Calculated properties

* pristine tantalum (110) substrate, surface Ta atom (bonded to H and 10 Ta, and to C and Si of the adsorbate; 0.2 Å above the adsorbate-free surface's top heavy atom) beside the adsorbed product of the step SiHMe3 → SiMe3* + H*, coverage 0.81 per nm²: r2SCAN ΔSCF on r2SCAN+rVV10 geometries (remark: its lab check passed, but had no case like this; the product may have lower forms) Ta 4f7/2 core-level binding energy (CLBE, Fermi-level reference, aligned to one measured peak) 22.10 eV, Ta 4f7/2 core-level shift with respect to the substrate line 0.54 eV, initial-state contribution to the Ta 4f7/2 core-level shift relative to the substrate peak 0.64 eV, Ta 4f7/2 XPS shift due to final-state effects, measured from the substrate's own peak -0.10 eV